Calculated properties

Crystal  Symmetry  System  Theory  Remark  Result
MgTi2Zn  P4mm  -  WC  -  V/N 16.8 Å³/atom
RbZnP  P-6m2  -  DFT-PBEsol  doubtful  static dielectric constant 11.7
KCu3Se2  P-3m1  -  DFT-PBEsol  -  theoretical smallest direct gap 1.363 eV
Ta3Mo2  R-3m  -  PET-OMat-S (machine-learned potential)  -  incompressibility 218 GPa
MgZn4Te5  I-4  -  MACE-MPA-0 (machine-learned potential)  -  enthalpy of formation -0.57 eV per atom
MgCd3O4  P-43m  -1.5% uniaxial strain along [110]  HSE12  -  lowest zone-centre optic mode frequency (negative when imaginary) 86.94 cm⁻¹
AlInO2  I4mm  -2% uniaxial strain along [110]  HSE06+BSE  -  RI at 589 nm (incl. excitons) 2.478
Ba2SF2  P-3m1  on the lattice of Sr2SF2  DFT-HSE06  -  theoretical VBM–CBM gap 4.44 eV
ZnSnBi2  I-42d  +0.75% uniaxial strain along [001]  DFT-r2SCAN  -  lowest zone-centre optic mode frequency (negative when imaginary) 30.99 cm⁻¹
Mo2Ru3Ni  P-6m2  +4.5% shear strain between [11-20] and [1-100]  DFT-PBEsol  -  density of states within about 0.2 eV of the Fermi energy 1.185 states/eV per atom; spin polarisation near the Fermi level -3.67 %; largest local spin magnetic moment μ_spin 0.086 Bohr magnetons; strain energy 9.963 meV/atom; shearing stress 5.052 GPa
BaLuO6Br  P312  at 3 GPa  DFT-PBEsol  -  theoretical VBM–CBM gap 1.11 eV
NbRu5  Cmmm  -  r2SCAN+rVV10  -  density of states within about 0.2 eV of the Fermi energy 0.972 states/eV per atom